Calculated properties

According to r²SCAN, Ba2ScNbO6 [P4/mmm] (+3% uniaxial strain along [110]) (remark: doubtful) has an effective mass of electrons of 0.48 m0. At the PET-OMat-S (machine-learned potential) level, ordered Hf$_{0.5}$Zr$_{0.5}$N [C2/m, No. 12] (shear strain of +1.2% between the [100] and [010] directions) shows an E$_{strain}$ of 0.650 meV atom⁻¹ and a shear stress of 1.452 GPa. At the WC level, body-centered cubic W shows a DOS within ~0.2 eV of E$_F$ of 0.464 states/eV per atom, an average electron speed at the Fermi level of 8.034 10⁵ m/s, a Voigt–Reuss–Hill shear modulus of 154.8 GPa, a polycrystalline Young's modulus (Hill) of 400.0 GPa, an elastic stiffness constant C$_{11}$ of 540.0 GPa and an elastic stiffness constant C$_{12}$ of 211.4 GPa. As measured, it has a shear modulus of 160.6 GPa (293 K), a Young's modulus of 406 GPa (wire), a C11 of 501 GPa (cubic, single crystal, 293 K) and a C12 of 201 GPa (single crystal). At the PET-OMAD-S (machine-learned potential) level, Sn$_4$Ge$_7$Si [P3m1, No. 156] ((0001) in-plane biaxial strain of +0.8%) shows an E$_{strain}$ of 1.092 meV atom⁻¹ and an average in-plane stress (tensile positive) of 0.829 GPa.